Computed values

OH-terminated α-cristobalite SiO₂(101) with 4.9 single Si-OH groups per nm², band of the O-H stretch of weakly hydrogen-bonded OH bonded to Si (the lower in wavenumber of 2 such; 2 modes per cell) at the reacting site after the step Zn-O-H* + HfCl4 → Zn-O-HfCl3* + HCl (earlier: ZnMe2 binds at O-H and loses Me as CH4, then H2O replaces the grafted group's Me with OH, releasing CH4), 1.6 nm² supercell by r2SCAN+rVV10 (remark: not checked against measurements; the product may have lower forms) => integrated IR absorption intensity per cell, polarised along the surface normal 130 km/mol
otherwise H-covered Si(001)-2×1, band of the antisymmetric deformation of GeH3 bonded to Ge (2 modes per cell) at the reacting site after the step Ge2H6(g) → Ge2H5* + H* (at the two atoms of one dimer (bare Ge and bare Ge)), 2.4 nm² cell by GGA-PBEsol (remark: not checked against measurements; the product may have lower forms; rough, from few k-points) => in-plane IR intensity per cell (x + y) 47 km/mol
amorphous InGaZnO₄ surface with 6.9 OH groups per nm², band of the rock of CH3 bonded to Si (the higher in wavenumber of 2 such; 2 modes per cell) at the reacting site after the step O-H* + O-SiMe2(NMe2)* → (O)2SiMe2* + HNMe2 (earlier: SiMe2(NMe2)2 binds at O-H and loses NMe2 as HNMe2), 1.2 nm² supercell by GGA-PBEsol (remark: not checked against measurements; one small patch, and a learned potential made the glass; the product may have lower forms; rough, from few k-points) => in-plane IR intensity per cell (x + y) 47 km/mol
β-Si₃N₄(101̄0) surface terminated with 4.5 NH₂ and 4.5 NH per nm², band of the C-H stretch of CH3 bonded to N (the lower in wavenumber of 2 such; 3 modes per cell) at the reacting site after the step N-H* + Hf(NMe2)4 → N-Hf(NMe2)3* + HNMe2, 1.3 nm² supercell by GGA-PBEsol (remark: not checked against measurements; the product may have lower forms; rough, from few k-points) => in-plane IR intensity per cell (x + y) 340 km/mol